optB88-vdW run on trigonal Pt2SSe2Te in P3m1, No. 156, neutral Pt-site vacancy (V(Pt)) (next to 3 S and 3 Te), supercell of 24 atoms finished: D(E) averaged from about 0.4 eV below to about 0.4 eV above EF = 0.443 states/eV per atom
DFT-PBE run on tetragonal Li2Mg3As2S in P4/mmm, No. 123, neutral As-site vacancy (V(As)), supercell of 32 atoms finished: D(E) averaged from about 0.4 eV below to about 0.4 eV above EF = 0.159 states/eV per atom
LDA (VWN) run on monoclinic TaNbAl6 in C2/m, No. 12, Sn replacing Al (Sn(Al)) (site 3 of 7), x_Sn = 8.33% finished: D(E) averaged from about 0.4 eV below to about 0.4 eV above EF = 0.251 states/eV per atom
DFT-PBE run on hexagonal La3ScGe3 in P-6m2, No. 187, Mg replacing Sc (Mg(Sc)), 1 out of 4 finished: D(E) averaged from about 0.4 eV below to about 0.4 eV above EF = 0.602 states/eV per atom
DFT-PBEsol run on tetragonal gold in I4/mmm, No. 139, neutral C interstitial (C(i)), +1.6% biaxial strain in the (001) plane, 27-atom supercell finished: D(E) averaged from about 0.4 eV below to about 0.4 eV above EF = 0.323 states/eV per atom
DFT (LDA) run on monoclinic Ti3NiSi4 in Pm, No. 6, Ge replacing Si (Ge(Si)) (10-fold site), x_Ge = 25% finished: D(E) averaged from about 0.4 eV below to about 0.4 eV above EF = 0.515 states/eV per atom
BLYP run on monoclinic IrCo2NiSi4 in Pm, No. 6, Cu replacing Co (Cu(Co)) (site 1 of 2), 1 out of 8 finished: D(E) averaged from about 0.4 eV below to about 0.4 eV above EF = 0.322 states/eV per atom
RPBE run on hexagonal MgBC in P-6m2, No. 187 finished: D(E) averaged from about 0.4 eV below to about 0.4 eV above EF = 0.165 states/eV per atom
DFT-r2SCAN run on Nb4WCN4 in P3m1, neutral O interstitial, 40-atom cell finished: D(E) averaged from about 0.4 eV below to about 0.4 eV above EF = 0.212 states/eV per atom
DFT (LDA) run on Hf3S3Te2Se in C2/m finished: D(E) averaged from about 0.4 eV below to about 0.4 eV above EF = 0.233 states/eV per atom
DFT-PBEsol run on hexagonal Ba3Ac in P63/mmc, No. 194, La replacing Ba (La(Ba)), 1 out of 18 finished: D(E) averaged from about 0.4 eV below to about 0.4 eV above EF = 1.685 states/eV per atom
DFT (LDA) run on cubic TeS3 in Im-3m, No. 229, I replacing Te (I(Te)), 1 out of 8 finished: D(E) averaged from about 0.4 eV below to about 0.4 eV above EF = 0.583 states/eV per atom
rVV10 run on Ge3Si2C in P3m1 finished: D(E) averaged from about 0.4 eV below to about 0.4 eV above EF = 0.131 states/eV per atom
DFT-r2SCAN run on hexagonal titanium aluminide in P-6m2, No. 187, Si replacing Al (Si(Al)), 1 out of 18 finished: D(E) averaged from about 0.4 eV below to about 0.4 eV above EF = 0.969 states/eV per atom
LAK run on trigonal LiAuSn2 in P-3m1, No. 164 finished: D(E) averaged from about 0.4 eV below to about 0.4 eV above EF = 0.342 states/eV per atom
DFT-PBE run on HfZr3NbN5 in Cm, neutral Zr vacancy (site 3 of 3), 30-atom cell finished: D(E) averaged from about 0.4 eV below to about 0.4 eV above EF = 0.291 states/eV per atom
DFT-PBEsol run on orthorhombic Cu3SSe2 in Cmcm, No. 63 finished: D(E) averaged from about 0.4 eV below to about 0.4 eV above EF = 0.366 states/eV per atom
optB86b-vdW run on hexagonal MgAl3B8 in P6/mmm, No. 191, Pb replacing Mg (Pb(Mg)), 1 out of 4 (remark: doubtful: the k-mesh, or the interpolation on it, may be too coarse) finished: D(E) averaged from about 0.4 eV below to about 0.4 eV above EF = 0.128 states/eV per atom
DFT (LDA) run on Pb3SiC2, sheet finished: D(E) averaged from about 0.4 eV below to about 0.4 eV above EF = 0.288 states/eV per atom
DFT-r2SCAN run on rhombohedral Ti2CN in R-3m, No. 166 finished: D(E) averaged from about 0.4 eV below to about 0.4 eV above EF = 0.305 states/eV per atom
DFT (LDA) run on trigonal W2Ta2S3TeSe4 in P3m1, No. 156 finished: D(E) averaged from about 0.4 eV below to about 0.4 eV above EF = 0.430 states/eV per atom
DFT-PBEsol run on ZrN in P63/mmc, neutral B interstitial, 36-atom cell finished: D(E) averaged from about 0.4 eV below to about 0.4 eV above EF = 0.261 states/eV per atom
DFT (LDA) run on orthorhombic Co4HfZrSi4 in Cmmm, No. 65, Ge replacing Si (Ge(Si)) (site 1 of 2), x_Ge = 8.33% finished: D(E) averaged from about 0.4 eV below to about 0.4 eV above EF = 0.608 states/eV per atom
DFT-PBEsol run on NiCuAl2 in P4/mmm, Au substituting for Cu, 25% Au (remark: doubtful: the average over energy may be far from the value at the Fermi level itself, and can even change the other way) finished: D(E) averaged from about 0.4 eV below to about 0.4 eV above EF = 0.251 states/eV per atom